Formula & Space group & System & Method & Calculated smallest direct gap [eV] \\
\hline
Ge2Sb2Se5 & Cm & +1.5% uniaxial strain along [100] & GW (G0W0 from HSE06) & 0.335 \\